Calculations on the Ru(21-30) GB with O_i at site 1 and O_i at site 2 with r2SCAN (our DFT code, on a learned potential's structure, mesh ang: 32) yield a segregation energy per point defect of -2.03 eV and an E_GB of -0.18 J/m2.
Calculations on the S-decorated (31-40) grain boundary of Ru (interstitial site no. 1) with r²SCAN yield a segregation energy per point defect of -2.56 eV and an excess volume per unit area of 0.537 Å.
Calculations on a Σ = 5 (310) molybdenum grain boundary with oxygen segregated to the tight substitutional site with r2SCAN (our DFT code, on a learned potential's structure, grain ang: 16, mesh ang: 48, relaxed ang: 10) yield a segregation energy per point defect of -2.25 eV.
With r2SCAN (our DFT code, on a learned potential's structure, grain ang: 15, mesh ang: 32, relaxed ang: 11), we obtain for the C-doped Ru (21-30) GB (model 2, interstitial site 1) a segregation energy per point defect of -1.31 eV.
Calculations on a Σ17(530) grain boundary in Mo with C in hole 2 with r2SCAN (VASP, on a learned potential's structure, cutoff ev: 450, mesh ang: 32, semicore: True) yield a segregation energy per point defect of -2.21 eV.
Calculations on a Σ3(112) grain boundary in W with O in hole 1 with r2SCAN (our DFT code, on a learned potential's structure, mesh ang: 32) yield a segregation energy per point defect of -1.57 eV.
With r2SCAN (VASP, on a learned potential's structure, cutoff ev: 450, mesh ang: 32), we obtain for a Σ3(112) GB in Cu with S segregated to the large-volume substitutional site a segregation energy per point defect of -0.29 eV.
With r²SCAN, we obtain for a Σ5(310) GB in Ir with interstitial C at site 1 a segregation energy per point defect of -1.70 eV, an E_GB of 0.52 J/m2, an excess volume per unit area of 0.583 Å and a specific GB resistivity γ of 0.779 fΩ m².
Calculations on the Mo Σ17(530) GB (form 2, loose-site vacancy + tight-site vacancy) with PET-MAD (a learned potential, grain ang: 15, relaxed ang: 10) yield a segregation energy per point defect of -1.51 eV, an E_GB of 3.19 J/m2 and an excess volume per unit area of 0.556 Å.
With LDA (VASP, mesh ang: 32), we obtain for the Σ19(331) Co GB with N_i (site 1, supercell ×2) a segregation energy per point defect of -0.0100 eV.
With LDA (Quantum ESPRESSO, on a learned potential's structure, mesh ang: 32), we obtain for a Σ3(112) GB in Mo with S segregated to the large-volume substitutional site a segregation energy per point defect of -0.96 eV and an E_GB of -0.62 J/m2.
With r²SCAN, we obtain for a Σ5(310) grain boundary in Mo with N in hole 1 and O in hole 2 and C for its tight atom a segregation energy per point defect of -1.88 eV and an excess volume per unit area of 1.46 Å.
Calculations on a Σ13(510) grain boundary in Cu (second structure) with substitutional C at the tight site with r2SCAN (our DFT code, on a learned potential's structure, mesh ang: 45) yield a segregation energy per point defect of -0.99 eV and an E_GB of 0.57 J/m2.
With r2SCAN (our DFT code, on a learned potential's structure, mesh ang: 24), we obtain for W Σ3(112) with N_i at GB site 1 a segregation energy per point defect of -1.81 eV and an E_GB of -1.50 J/m2.
With PET-MAD (a learned potential), we obtain for a Σ5(210) GB in Rh with interstitial S at site 1 a segregation energy per point defect of -2.04 eV, an E_GB of -0.65 J/m2 and an excess volume per unit area of 0.829 Å.
With HSE06 (VASP, on a learned potential's structure, coarse mesh), we obtain for the W Σ7(123) GB with interstitial H at site 2 a segregation energy per point defect of -0.92 eV and an E_GB of 2.01 J/m2.
With LDA (VASP, on a learned potential's structure, mesh ang: 32), we obtain for a Σ27(115) grain boundary in Rh with P in hole 1 a segregation energy per point defect of -1.72 eV.
With HSE06 (our DFT code, on a learned potential's structure, mesh ang: 24), we obtain for a Σ5(210) GB in Ir with interstitial Si at site 1 a segregation energy per point defect of -1.53 eV.
With r2SCAN (our DFT code, on a learned potential's structure, mesh ang: 24), we obtain for the Σ5(310) symmetric tilt grain boundary in Ir with Cl on the large-volume substitutional site a segregation energy per point defect of -2.61 eV.
With r2SCAN (VASP, on a learned potential's structure, cutoff ev: 450, mesh ang: 32), we obtain for a Σ19(331) iridium grain boundary containing an interstitial phosphorus impurity at site 1 a segregation energy per point defect of -2.35 eV and an E_GB of -0.89 J/m2.
Calculations on a Σ3 (110) twist boundary in copper with the host atom at the open site removed with r2SCAN (VASP, on a learned potential's structure, cutoff ev: 450, mesh ang: 32) yield a segregation energy per point defect of -0.0898 eV and an E_GB of 1.471 J/m2.
With r²SCAN, we obtain for a Cu Σ3(111) grain boundary with O at interstitial site 1 (2-fold supercell) a segregation energy per point defect of -0.56 eV, an E_GB of -0.78 J/m2, an excess volume per unit area of 0.665 Å and a specific GB resistivity γ of 1.233 fΩ m².
With r²SCAN, we obtain for a Σ5 twist (100) grain boundary in Cu with S in hole 2 and S in hole 3 and C for its roomy atom and its tight atom taken out a segregation energy per point defect of -0.32 eV, an E_GB of 0.78 J/m2, an excess volume per unit area of 2.00 Å and a specific GB resistivity γ of 1.385 fΩ m².
With PET-MAD (a learned potential), we obtain for a Σ9(221) grain boundary in Cu with C at interstitial site 1 and O at the loose substitutional site a segregation energy per point defect of -0.8 eV, an E_GB of -0.46 J/m2 and an excess volume per unit area of 1.10 Å.
Calculations on a Σ3(112) grain boundary in W with C in hole 1, in a 2-fold cell with r2SCAN (our DFT code, on a learned potential's structure, mesh ang: 24, spin orbit: True) yield a segregation energy per point defect of -1.78 eV.
Calculations on a Σ19(331) rhodium grain boundary containing an interstitial nitrogen impurity at site 1 with PET-MAD (a learned potential) yield a segregation energy per point defect of -0.72 eV, an E_GB of 0.48 J/m2 and an excess volume per unit area of 0.575 Å.
With r2SCAN (our DFT code, on a learned potential's structure, mesh ang: 24), we obtain for a Σ19(331) iridium grain boundary containing an interstitial oxygen impurity at site 1 a segregation energy per point defect of -1.75 eV and an E_GB of -0.22 J/m2.
With r2SCAN (our DFT code, on a learned potential's structure, mesh ang: 32), we obtain for a Σ7(123) grain boundary in Rh with O in hole 2 a segregation energy per point defect of -0.83 eV.
Calculations on the Ru (11-23) GB co-doped with S (interstitial positions 1 and 2) and C (small-volume substitutional position) and containing a vacancy at the large-volume site with r²SCAN yield a segregation energy per point defect of -1.65 eV, an E_GB of -0.33 J/m2, an excess volume per unit area of 1.78 Å and a specific GB resistivity γ of 1.076 fΩ m².
With r2SCAN (our DFT code, on a learned potential's structure, coarse mesh), we obtain for Ru (11-22) GB with C_i (site 1) + O_i (site 3) a segregation energy per point defect of -0.68 eV and an E_GB of -0.14 J/m2.
With PET-MAD (a learned potential, grain ang: 16, relaxed ang: 12), we obtain for a Σ27(115) grain boundary in Ir, second form, with H for its tight atom a segregation energy per point defect of -0.38 eV, an E_GB of 1.18 J/m2 and an excess volume per unit area of 0.477 Å.
Calculations on a 3-fold supercell of the Σ11(113) copper boundary with P on the compressed lattice site and C at both the expanded lattice site and interstitial position 1 with PET-MAD (a learned potential) yield a segregation energy per point defect of -0.53 eV and an excess volume per unit area of 1.04 Å.